Q: What does HSE06 hybrid DFT give for La2In2Zn2TeSe5 (Pm)?
A: The harmonic mean of the directional hole effective masses is 0.467 m_0, the modulus of rigidity (Hill average) is 12.75 GPa, the Young's modulus E in the Hill approximation is 30.75 GPa, the E_mix (ref. LaInZnTe3 and LaInZnSe3, both P21/m) is 6.354 meV atom⁻¹, the Poisson's ratio from the Hill-averaged bulk and shear moduli is 0.206 and the aggregate compressional wave velocity V_P is 2.625 km s⁻¹.

Q: What does HLE16 give for tetragonal SnCdHg2Se4 (#121)?
A: The harmonic mean of the directional hole effective masses is 1.082 m_0.

Task: estimate the optB88-vdW result for tetragonal Cs2CuAuCl6 (#139).
Answer: harmonic mean of the directional hole effective masses 0.544 m_0

Q: What does DFT (PBEsol) give for rhombohedral SnGeSeTe (#160)?
A: The harmonic mean of the directional hole effective masses is 0.207 m_0.